DFT results

Q: What does r2SCAN meta-GGA give for Hf4AlC2 (space group #63)?
A: The interband contribution to ε_2 at 0.5 eV is 25, the interband contribution to ε_2 at 0.75 eV is 27, the interband contribution to ε_2 at 1 eV is 23, the interband contribution to ε_2 at 1.25 eV is 17, the interband contribution to ε_2 at 1.5 eV is 18 and the interband contribution to ε_2 at 2 eV is 14.

Q: What does r2SCAN meta-GGA give for Sr4Pd3Ge (space group Pmm2)?
A: The interband contribution to ε_2 at 3 eV is 9.0 and the interband contribution to ε_2 at 5 eV is 3.8.

Task: estimate the r2SCAN meta-GGA result for V2CAs MAX phase.
Answer: interband contribution to ε_2 at 0.5 eV 44, interband contribution to ε_2 at 0.75 eV 46, interband contribution to ε_2 at 1 eV 54, interband contribution to ε_2 at 1.25 eV 38, interband contribution to ε_2 at 1.5 eV 31 and interband contribution to ε_2 at 2 eV 20

Task: estimate the r2SCAN meta-GGA result for Sc3Zr3RhTe2 (space group P-62m).
Answer: interband contribution to ε_2 at 0.5 eV 36, interband contribution to ε_2 at 0.75 eV 40, interband contribution to ε_2 at 1 eV 37, interband contribution to ε_2 at 1.25 eV 34, interband contribution to ε_2 at 1.5 eV 31 and interband contribution to ε_2 at 2 eV 20

Q: What does r2SCAN+rVV10 give for CaIn2Sb2 (space group #166)?
A: The interband contribution to ε_2 at 3 eV is 22 and the interband contribution to ε_2 at 5 eV is 7.4.

Q: What does r2SCAN meta-GGA give for IrSi2 (space group Fm-3m)?
A: The interband contribution to ε_2 at 3 eV is 4.4 and the interband contribution to ε_2 at 5 eV is 5.3.

Q: What does r2SCAN meta-GGA give for Y2Au3Al5 (space group Ibam)?
A: The interband contribution to ε_2 at 0.5 eV is 67, the interband contribution to ε_2 at 0.75 eV is 52, the interband contribution to ε_2 at 1 eV is 29, the interband contribution to ε_2 at 1.25 eV is 22, the interband contribution to ε_2 at 1.5 eV is 18 and the interband contribution to ε_2 at 2 eV is 15.

Task: estimate the r2SCAN+rVV10 result for Y3BiSe2 (space group #164).
Answer: interband contribution to ε_2 at 3 eV 6.9 and interband contribution to ε_2 at 5 eV 6.7

Task: estimate the r2SCAN+rVV10 result for PtIrTe3 (space group #166).
Answer: interband contribution to ε_2 at 0.5 eV 65, interband contribution to ε_2 at 0.75 eV 37, interband contribution to ε_2 at 1 eV 23, interband contribution to ε_2 at 1.25 eV 16, interband contribution to ε_2 at 1.5 eV 18 and interband contribution to ε_2 at 2 eV 16

Q: What does r2SCAN meta-GGA give for Ca2Mg2In2N (space group #141)?
A: The interband contribution to ε_2 at 0.5 eV is 7.4, the interband contribution to ε_2 at 0.75 eV is 5.5, the interband contribution to ε_2 at 1 eV is 12, the interband contribution to ε_2 at 1.25 eV is 17, the interband contribution to ε_2 at 1.5 eV is 20 and the interband contribution to ε_2 at 2 eV is 28.

Q: What does r2SCAN+rVV10 give for Nb2PtSe4S2 (space group #12)?
A: The interband contribution to ε_2 at 3 eV is 10 and the interband contribution to ε_2 at 5 eV is 12.

Task: estimate the r2SCAN meta-GGA result for Tb2RhSi3 (space group #194).
Answer: interband contribution to ε_2 at 0.5 eV 32, interband contribution to ε_2 at 0.75 eV 36, interband contribution to ε_2 at 1 eV 21, interband contribution to ε_2 at 1.25 eV 17, interband contribution to ε_2 at 1.5 eV 20 and interband contribution to ε_2 at 2 eV 21

Task: estimate the r2SCAN meta-GGA result for AgInSn (space group #8).
Answer: interband contribution to ε_2 at 0.5 eV 92, interband contribution to ε_2 at 0.75 eV 90, interband contribution to ε_2 at 1 eV 72, interband contribution to ε_2 at 1.25 eV 51, interband contribution to ε_2 at 1.5 eV 43 and interband contribution to ε_2 at 2 eV 26

Task: estimate the r2SCAN meta-GGA result for CuV2Se4 (space group #227).
Answer: interband contribution to ε_2 at 3 eV 10 and interband contribution to ε_2 at 5 eV 6.9

Q: What does r2SCAN meta-GGA give for Mg7Zr2 (space group #162)?
A: The interband contribution to ε_2 at 3 eV is 9.8 and the interband contribution to ε_2 at 5 eV is 3.1.

Task: estimate the r2SCAN+rVV10 result for InTaS2 (space group #194).
Answer: interband contribution to ε_2 at 3 eV 11 and interband contribution to ε_2 at 5 eV 13